| Formula | Space group | Case | Theory | Remark | Effective mass of electrons [m₀] | observed |
|---|---|---|---|---|---|---|
| KTlSnF6 | P3m1 | - | GGA-PBEsol | doubtful | 1.12 | - |
| CuGaCl₂Br₂ | Cm | - | PBE+D3(BJ) | - | 0.47 | - |
| Mg₂CdZnSe₄ | R3̄m | - | GGA-PBEsol | - | 0.22 | - |
| KLaTi₂O₆ | P4/mmm | +3.6% shear strain between [100] and [001] | DFT-LDA | - | 0.54 | - |
| Ba2TiSnO6 | P4/mmm | - | LDA (VWN) | doubtful | 0.66 | - |
| α-Si₃N₄ | - | - | AM05 | - | 0.69 | Si3N4 (amorphous): electron mass 0.5 m_e (film, approximate value) |
| ordered MoS₀.₅Se₁.₅ | - | ultrathin sheet, +0.75% biaxial strain in its plane | GGA-PBE | - | 0.48 | - |
| hexagonal WO₃ | P6/mmm | +1% uniaxial strain along [11-20] | GLLB-SC | doubtful | 0.40 | unstrained WO3 (P21/c): electron mass 0.9 m_e (298 K, approximate value) |
| PbCd₂S₃ | Cc | Cc order | GGA-PBE | - | 0.70 | - |
| Na₂H₂BiI | Pm | - | GGA-PBEsol | - | 0.12 | - |
| PbHgS₂ | R3m | - | GGA-PBE | - | 0.14 | - |
| BaB₂ZrO₆ | R3̄ | -3% biaxial strain in the (0001) plane | PW91 | doubtful | 1.51 | - |